Crystal, Theory, Remark, "Adatom binding energy at the foot of the step, relative to the free atom (negative if bound) [eV]"
lone Sb adatom on stepped Ag(111) at the B step (triangular microfacet), r2SCAN+rVV10, not checked against measurements, -3.519